Relaxed structures from a DFT study of Cd on Zn's site at the Te core of the 30° Shockley partial in ZnTe (F-43m)

They can include metastable forms and reference structures, such as a clean host or a free molecule. Learned potentials proposed many of the starting structures, and made any amorphous part.

The defect in the dipole's cell (CdTe288Zn287, charge +1, net moment 1 μB), relaxed in r2SCAN:
576
Lattice="23.1802 -21.2111 1.0321 21.8721 21.2111 -1.1864 0 0 17.2967" pbc="T T T"
Te 11.886 10.141 -0.543
Zn 29.398 11.07 -0.538
Te 29.388 13.697 -0.508
Te 16.954 6.61 -0.369
Zn 26.938 7.53 -0.411
Te 19.423 10.139 -0.375
Te 26.916 10.164 -0.436
Zn 14.396 11.008 -0.437
Zn 21.919 11.025 -0.375
Te 14.417 13.674 -0.436
Te 21.925 13.673 -0.357
Zn 16.93 14.542 -0.363
Zn 24.423 14.568 -0.394
Zn 24.531 3.983 -0.256
Te 24.464 6.623 -0.343
Zn 19.45 7.488 -0.337
Te 24.46 17.213 -0.325
Zn 19.502 18.096 -0.269
Te 22.063 3.084 -0.227
Zn 22.245 0.443 -0.058
Zn 29.678 0.507 -0.063
Te 27.249 -0.453 -0.042
Te 19.777 -0.447 -0.039
Zn 14.817 0.438 -0.015
Te 24.946 -3.976 0.13
Zn 19.911 -3.09 0.112
Te 12.392 -0.537 0.099
Te 17.432 -3.976 0.167
Zn 27.438 -3.105 0.162
Te 15.011 -7.506 0.342
Te 30.059 -7.492 0.3
Te 32.583 -3.913 0.286
Zn 12.45 -3.167 0.302
Zn 32.566 -6.607 0.386
Zn 9.999 -6.602 0.546
Te 9.955 -3.967 0.577
Te 40.163 -4.011 0.741
Zn 35.121 -3.137 0.651
Zn 5.093 -3.107 0.792
Te 5.232 -0.451 0.917
Te 42.814 -0.458 0.903
Te 35.363 -0.447 0.938
Zn 2.766 0.46 1.004
Zn 40.357 0.458 0.955
Te 40.557 3.1 1.174
Zn 5.531 3.978 1.291
Zn 35.697 4.103 1.326
Te 35.686 6.711 1.395
Zn 33.174 0.736 1.541
Zn 8.099 7.504 1.537
Te 10.714 3.035 1.638
Te 33.188 3.293 1.596
Zn 30.663 7.591 1.605
Te 30.657 10.21 1.61
Te 13.169 6.601 1.702
Te 28.203 6.653 1.746
Te 15.659 10.135 1.734
Zn 25.661 11.043 1.734
Zn 28.153 14.577 1.675
Zn 13.213 3.94 1.776
Zn 28.236 4.024 1.826
Te 20.715 6.614 1.834
Zn 15.675 7.475 1.778
Zn 23.201 7.504 1.817
Te 23.173 10.147 1.785
Zn 18.162 11.012 1.783
Te 18.178 13.667 1.798
Te 25.66 13.683 1.758
Zn 20.683 14.554 1.811
Te 18.308 3.082 1.907
Te 25.793 3.089 1.915
Zn 20.79 3.968 1.921
Te 20.732 17.205 1.881
Zn 23.238 18.111 1.854
Te 23.513 -0.451 2.119
Te 30.977 -0.439 2.126
Zn 11.119 0.422 2.148
Zn 18.517 0.44 2.11
Zn 25.976 0.452 2.097
Te 16.054 -0.452 2.168
Te 26.174 -18.104 2.283
Zn 21.193 -17.206 2.31
Te 21.18 -3.974 2.282
Zn 16.169 -3.095 2.323
Zn 23.665 -3.096 2.275
Te 21.258 -14.562 2.389
Te 28.763 -14.574 2.422
Zn 23.765 -13.678 2.381
Te 23.783 -11.027 2.403
Zn 26.289 -10.158 2.43
Zn 18.792 -10.134 2.43
Te 18.757 -7.496 2.406
Te 26.276 -7.501 2.392
Zn 21.248 -6.618 2.367
Zn 28.779 -6.638 2.449
Te 28.739 -3.97 2.35
Zn 31.245 -3.117 2.398
Zn 16.316 -13.64 2.47
Te 16.297 -11.013 2.502
Te 31.302 -11.043 2.536
Zn 13.755 -6.64 2.516
Te 13.705 -4.012 2.461
Zn 33.813 -10.178 2.635
Te 33.825 -7.498 2.574
Zn 11.28 -10.126 2.654
Te 11.259 -7.5 2.681
Zn 36.344 -6.663 2.753
Te 36.393 -3.991 2.817
Zn 8.781 -3.091 2.836
Te 6.296 -4.001 2.937
Zn 38.93 -3.125 2.908
Te 8.835 -0.471 3.117
Te 39.091 -0.462 3.1
Zn 6.423 0.506 3.11
Zn 36.664 0.509 3.123
Zn 44.086 0.457 3.067
Te 1.499 -0.444 3.156
Zn 39.362 4.019 3.351
Te 6.78 3.123 3.47
Te 36.856 3.128 3.459
Zn 34.434 7.586 3.573
Zn 9.355 3.951 3.711
Te 9.357 6.61 3.711
Te 31.933 6.737 3.75
Zn 31.893 4.134 3.776
Zn 11.88 7.455 3.847
Te 11.886 10.132 3.783
Zn 29.396 11.07 3.787
Te 29.392 13.694 3.821
Zn 26.937 7.529 3.913
Te 19.418 10.136 3.95
Te 26.914 10.163 3.889
Zn 14.393 11.001 3.888
Zn 21.914 11.023 3.949
Te 14.416 13.668 3.889
Zn 24.419 14.567 3.932
Te 14.526 3.065 3.977
Te 29.498 3.125 3.993
Zn 17.017 3.955 4.049
Te 16.944 6.606 3.957
Te 24.464 6.622 3.981
Zn 19.441 7.486 3.988
Te 21.922 13.671 3.968
Zn 16.929 14.539 3.961
Te 24.453 17.211 4.001
Te 22.062 3.083 4.098
Zn 24.53 3.982 4.068
Zn 19.502 18.096 4.053
Te 27.25 -0.453 4.279
Te 19.781 -0.45 4.283
Zn 14.805 0.441 4.332
Zn 22.247 0.442 4.264
Zn 29.679 0.508 4.26
Zn 19.91 -3.093 4.433
Te 12.36 -0.477 4.374
Te 22.416 -18.107 4.461
Zn 24.936 -17.215 4.455
Te 25.005 -14.564 4.539
Te 22.509 -7.499 4.533
Zn 25.005 -6.63 4.543
Te 17.433 -3.98 4.486
Te 24.945 -3.977 4.452
Zn 27.437 -3.105 4.485
Te 17.529 -14.556 4.617
Zn 20.03 -13.669 4.559
Zn 27.522 -13.696 4.589
Te 20.034 -11.026 4.586
Te 27.543 -11.035 4.601
Zn 22.532 -10.147 4.564
Te 30.059 -7.496 4.631
Zn 17.497 -6.618 4.568
Te 32.582 -3.914 4.612
Zn 12.448 -3.101 4.624
Zn 30.055 -10.17 4.692
Zn 15.043 -10.14 4.675
Te 15.014 -7.513 4.664
Zn 32.565 -6.608 4.713
Te 12.544 -11.006 4.793
Zn 10.019 -6.65 4.881
Te 9.999 -4.033 4.946
Zn 35.12 -3.137 4.976
Te 40.164 -4.013 5.065
Zn 5.08 -3.093 5.124
Te 42.823 -0.457 5.216
Te 5.18 -0.444 5.247
Te 35.361 -0.448 5.261
Zn 2.731 0.463 5.344
Zn 40.363 0.457 5.275
Zn 10.049 0.322 5.47
Te 40.558 3.1 5.498
Zn 5.527 3.975 5.646
Zn 35.697 4.101 5.646
Te 35.685 6.709 5.712
Zn 33.171 0.734 5.863
Te 10.588 2.974 5.858
Te 33.188 3.292 5.918
Zn 8.115 7.455 5.884
Zn 30.662 7.585 5.928
Te 30.658 10.202 5.932
Te 13.133 6.527 6.024
Zn 28.141 14.566 6.002
Zn 13.145 3.831 6.092
Zn 28.236 4.021 6.149
Te 28.202 6.65 6.069
Zn 15.636 7.437 6.104
Zn 23.196 7.498 6.14
Te 15.643 10.106 6.058
Te 23.166 10.141 6.108
Zn 18.147 10.995 6.108
Zn 25.654 11.034 6.059
Te 18.169 13.654 6.122
Te 25.651 13.671 6.083
Zn 20.673 14.546 6.135
Te 18.304 3.076 6.231
Te 25.794 3.087 6.239
Zn 20.785 3.963 6.245
Te 20.71 6.609 6.157
Te 20.722 17.198 6.206
Zn 23.229 18.104 6.179
Te 23.519 -0.453 6.439
Te 30.975 -0.439 6.45
Zn 18.512 0.434 6.428
Zn 25.979 0.45 6.42
Te 16.057 -0.46 6.492
Te 26.165 -18.103 6.616
Zn 21.194 -17.207 6.633
Te 21.181 -3.976 6.603
Zn 16.162 -3.101 6.641
Zn 23.665 -3.098 6.598
Te 21.257 -14.562 6.713
Zn 23.765 -13.68 6.704
Te 23.78 -11.029 6.727
Te 18.758 -7.499 6.727
Te 26.274 -7.501 6.717
Zn 21.247 -6.62 6.689
Te 28.736 -3.968 6.675
Zn 31.243 -3.117 6.722
Te 28.764 -14.58 6.76
Zn 16.316 -13.645 6.792
Te 16.298 -11.019 6.822
Zn 26.286 -10.159 6.756
Zn 18.791 -10.136 6.751
Zn 13.757 -6.626 6.83
Zn 28.776 -6.636 6.774
Te 13.703 -4.005 6.779
Te 31.306 -11.076 6.868
Te 33.822 -7.507 6.899
Zn 11.288 -10.154 6.978
Zn 33.808 -10.188 6.959
Te 11.277 -7.537 7.01
Zn 36.341 -6.669 7.076
Te 36.391 -3.996 7.14
Zn 8.755 -3.09 7.127
Zn 38.926 -3.126 7.229
Te 6.277 -4.02 7.261
Te 39.088 -0.462 7.417
Zn 6.456 0.389 7.429
Zn 36.662 0.511 7.444
Zn 44.069 0.457 7.395
Te 1.476 -0.451 7.489
Te 8.845 -0.539 7.574
Zn 39.359 4.02 7.674
Te 6.76 3.047 7.805
Te 36.853 3.131 7.784
Zn 34.437 7.568 7.897
Zn 9.339 3.793 8.027
Te 9.366 6.506 8.05
Zn 31.892 4.129 8.1
Te 31.932 6.73 8.073
Te 11.878 10.109 8.103
Zn 29.393 11.057 8.109
Te 29.388 13.678 8.142
Zn 11.866 7.427 8.162
Zn 26.935 7.522 8.236
Te 26.91 10.154 8.211
Zn 14.385 10.989 8.208
Te 14.41 13.658 8.211
Te 14.496 3.012 8.295
Te 29.497 3.122 8.317
Te 16.933 6.587 8.276
Te 24.462 6.618 8.303
Zn 19.429 7.474 8.308
Te 19.41 10.126 8.272
Zn 21.907 11.016 8.271
Te 21.914 13.663 8.291
Zn 16.922 14.533 8.283
Zn 24.411 14.56 8.255
Te 24.443 17.203 8.326
Te 22.064 3.08 8.419
Zn 16.978 3.93 8.359
Zn 24.53 3.98 8.391
Zn 19.492 18.092 8.376
Te 12.316 -0.547 8.575
Te 19.796 -0.453 8.595
Te 27.248 -0.454 8.606
Zn 22.257 0.441 8.584
Zn 29.677 0.505 8.585
Zn 14.722 0.346 8.653
Te 22.409 -18.107 8.788
Zn 24.929 -17.214 8.784
Te 17.438 -3.985 8.805
Te 24.943 -3.977 8.778
Zn 19.912 -3.096 8.756
Zn 27.435 -3.106 8.811
Te 17.526 -14.555 8.943
Te 25.001 -14.563 8.865
Zn 20.028 -13.668 8.883
Zn 27.518 -13.697 8.918
Te 20.03 -11.025 8.911
Te 27.542 -11.035 8.927
Zn 22.529 -10.147 8.888
Te 22.505 -7.499 8.858
Zn 17.5 -6.621 8.891
Zn 25.003 -6.63 8.868
Te 32.582 -3.915 8.935
Zn 30.054 -10.171 9.009
Zn 15.046 -10.148 8.994
Te 15.02 -7.522 8.976
Te 30.058 -7.497 8.953
Zn 32.564 -6.61 9.035
Zn 12.475 -3.089 8.984
Te 12.551 -11.027 9.117
Zn 10.021 -6.683 9.195
Te 10.017 -4.082 9.226
Zn 35.12 -3.137 9.299
Te 40.156 -4.018 9.387
Zn 5.072 -3.105 9.447
Te 42.802 -0.46 9.538
Te 5.151 -0.457 9.584
Te 35.364 -0.447 9.585
Zn 40.348 0.458 9.597
Zn 2.71 0.46 9.673
Te 40.553 3.1 9.823
Zn 5.526 3.957 9.961
Zn 35.696 4.102 9.975
Te 35.683 6.71 10.045
Zn 33.173 0.733 10.189
Te 33.187 3.291 10.244
Zn 8.114 7.454 10.175
Te 10.692 2.965 10.261
Te 13.157 6.567 10.347
Zn 30.66 7.576 10.252
Te 30.656 10.191 10.254
Zn 28.135 14.544 10.32
Zn 13.189 3.895 10.409
Te 28.199 6.644 10.393
Zn 15.659 7.457 10.425
Te 15.65 10.119 10.381
Te 23.163 10.137 10.431
Zn 18.153 11.001 10.431
Zn 25.651 11.026 10.381
Te 18.168 13.657 10.445
Te 25.643 13.661 10.405
Te 18.303 3.077 10.542
Zn 28.235 4.016 10.474
Te 20.71 6.609 10.477
Zn 23.195 7.495 10.462
Zn 20.671 14.546 10.458
Te 20.713 17.196 10.529
Zn 23.216 18.102 10.5
Te 25.792 3.085 10.563
Zn 20.783 3.964 10.563
Zn 11.084 0.316 10.684
Zn 18.548 0.439 10.742
Zn 25.975 0.448 10.747
Te 16.108 -0.475 10.778
Te 23.514 -0.452 10.768
Te 30.975 -0.44 10.775
Te 26.159 -18.107 10.944
Te 21.178 -3.975 10.931
Zn 23.663 -3.097 10.923
Zn 21.188 -17.205 10.958
Te 21.254 -14.561 11.038
Zn 23.762 -13.677 11.029
Te 26.273 -7.501 11.042
Zn 21.244 -6.619 11.016
Te 28.736 -3.971 10.999
Zn 16.186 -3.109 10.971
Zn 31.243 -3.118 11.046
Te 28.764 -14.593 11.081
Zn 16.314 -13.642 11.119
Te 23.779 -11.027 11.051
Zn 26.285 -10.159 11.081
Zn 18.788 -10.135 11.078
Te 18.754 -7.497 11.056
Zn 28.777 -6.639 11.097
Te 13.739 -4.057 11.092
Te 31.306 -11.08 11.181
Te 16.293 -11.015 11.152
Te 33.822 -7.509 11.219
Zn 13.77 -6.674 11.154
Zn 11.292 -10.184 11.3
Zn 33.808 -10.191 11.275
Te 11.288 -7.573 11.32
Zn 36.341 -6.669 11.398
Zn 8.77 -3.226 11.396
Te 36.39 -3.996 11.463
Te 6.264 -4.042 11.584
Zn 38.926 -3.126 11.555
Te 8.783 -0.631 11.645
Te 39.09 -0.463 11.747
Zn 44.04 0.461 11.714
Te 1.437 -0.453 11.804
Zn 6.399 0.434 11.759
Zn 36.663 0.509 11.772
Zn 39.358 4.021 12
Te 6.795 3.061 12.125
Te 36.852 3.129 12.11
Zn 34.435 7.578 12.231
Zn 9.365 3.886 12.325
Zn 31.893 4.13 12.426
Te 9.367 6.567 12.364
Te 31.932 6.732 12.4
Te 11.884 10.131 12.426
Zn 29.392 11.05 12.431
Zn 11.882 7.454 12.481
Te 26.909 10.151 12.535
Zn 14.393 11.002 12.532
Te 14.414 13.669 12.535
Te 29.391 13.67 12.461
Te 14.532 3.056 12.621
Te 29.497 3.123 12.643
Te 16.95 6.604 12.601
Te 24.46 6.617 12.627
Zn 19.445 7.484 12.632
Zn 26.934 7.519 12.56
Te 19.417 10.134 12.596
Zn 21.913 11.019 12.595
Te 21.914 13.666 12.614
Zn 16.927 14.539 12.608
Zn 24.41 14.559 12.575
Te 24.437 17.202 12.644
Te 22.06 3.081 12.742
Zn 17.019 3.95 12.684
Zn 24.528 3.979 12.715
Zn 19.497 18.096 12.704
Te 12.452 -0.548 12.859
Te 27.248 -0.453 12.93
Te 19.785 -0.45 12.934
Zn 14.857 0.418 12.904
Zn 22.25 0.441 12.916
Zn 29.677 0.506 12.909
Te 22.404 -18.105 13.112
Zn 24.925 -17.21 13.107
Te 17.44 -3.983 13.145
Te 24.943 -3.975 13.102
Zn 19.915 -3.092 13.086
Zn 27.435 -3.104 13.134
Te 25.001 -14.561 13.188
Zn 20.027 -13.667 13.208
Zn 27.522 -13.702 13.238
Te 20.03 -11.024 13.236
Te 27.544 -11.04 13.249
Zn 22.529 -10.146 13.212
Te 22.506 -7.498 13.183
Zn 17.499 -6.621 13.223
Zn 25.002 -6.628 13.191
Zn 12.47 -3.16 13.23
Te 17.526 -14.555 13.268
Zn 30.058 -10.181 13.329
Zn 15.043 -10.147 13.33
Te 15.016 -7.52 13.322
Te 30.06 -7.504 13.275
Te 32.582 -3.917 13.259
Zn 32.564 -6.612 13.357
Te 12.544 -11.015 13.46
Zn 10.038 -6.731 13.498
Te 10.03 -4.129 13.516
Zn 35.12 -3.138 13.623
Te 40.159 -4.013 13.713
Zn 5.059 -3.095 13.759
Te 42.812 -0.457 13.876
Te 5.092 -0.443 13.888
Te 35.362 -0.448 13.91
Zn 40.354 0.457 13.928
Zn 2.661 0.472 13.974
Te 40.553 3.1 14.147
Zn 5.543 3.952 14.284
Zn 35.696 4.102 14.3
Te 35.684 6.711 14.371
Zn 33.173 0.735 14.514
Zn 8.115 7.456 14.515
Te 10.714 3.195 14.58
Te 33.188 3.292 14.569
Zn 30.662 7.585 14.578
Te 30.657 10.203 14.583
Zn 28.13 14.537 14.636
Zn 13.254 3.974 14.739
Te 13.186 6.629 14.673
Te 28.201 6.65 14.719
Zn 15.69 7.492 14.75
Te 15.665 10.146 14.706
Zn 25.652 11.025 14.705
Te 25.64 13.66 14.726
Zn 28.235 4.021 14.798
Te 20.713 6.61 14.804
Zn 23.198 7.496 14.788
Te 23.165 10.138 14.756
Zn 18.168 11.017 14.756
Te 18.178 13.67 14.771
Zn 20.682 14.554 14.784
Zn 23.233 18.107 14.826
Te 18.309 3.081 14.875
Te 25.792 3.088 14.888
Zn 20.791 3.965 14.891
Te 20.727 17.204 14.855
Te 16.055 -0.454 15.123
Te 23.515 -0.451 15.095
Te 30.976 -0.439 15.099
Zn 18.518 0.441 15.078
Cd 11.161 0.474 15.092
Zn 25.976 0.451 15.072
Zn 23.666 -3.096 15.249
Te 8.645 -0.672 15.206
Te 26.165 -18.102 15.263
Zn 21.187 -17.205 15.283
Zn 21.248 -6.618 15.341
Te 21.181 -3.974 15.258
Te 28.737 -3.969 15.321
Zn 16.174 -3.096 15.297
Te 21.255 -14.561 15.362
Te 28.768 -14.596 15.405
Zn 23.762 -13.677 15.352
Zn 16.315 -13.643 15.446
Te 23.78 -11.027 15.374
Zn 26.285 -10.156 15.4
Zn 18.791 -10.135 15.404
Te 18.757 -7.497 15.383
Te 26.274 -7.499 15.363
Zn 28.778 -6.636 15.416
Te 13.705 -4.004 15.419
Zn 31.244 -3.118 15.369
Te 31.308 -11.076 15.51
Te 16.296 -11.016 15.48
Te 33.823 -7.504 15.545
Zn 13.752 -6.636 15.483
Zn 33.809 -10.184 15.602
Zn 11.285 -10.146 15.642
Te 11.268 -7.524 15.679
Zn 36.343 -6.666 15.724
Zn 8.747 -3.218 15.661
Te 36.392 -3.993 15.788
Te 6.253 -4.05 15.89
Zn 38.928 -3.125 15.88
Zn 6.449 0.444 16.047
Te 39.089 -0.462 16.074
Te 1.474 -0.448 16.149
Zn 36.663 0.51 16.096
Zn 44.067 0.458 16.053
Zn 39.36 4.02 16.325
Te 36.854 3.129 16.434
Te 6.821 3.063 16.452
Zn 34.435 7.583 16.554
Zn 9.384 3.9 16.722
Te 9.369 6.582 16.714
Te 31.932 6.736 16.725
Zn 31.893 4.134 16.75
Zn 11.885 7.466 16.815
Te 14.53 3.072 16.953
Te 29.498 3.125 16.967
Zn 17.025 3.956 17.016
Te 22.41 -18.105 17.434
Zn 24.928 -17.21 17.427
Te 25.001 -14.56 17.511
Zn 20.03 -13.668 17.533
Zn 22.532 -10.147 17.537
Te 22.509 -7.499 17.507
Zn 17.497 -6.616 17.544
Zn 25.006 -6.629 17.516
Te 17.529 -14.556 17.593
Zn 27.517 -13.691 17.554
Te 20.033 -11.026 17.56
Te 27.543 -11.031 17.569
Zn 30.053 -10.164 17.648
Zn 15.043 -10.135 17.65
Te 12.547 -11.009 17.782
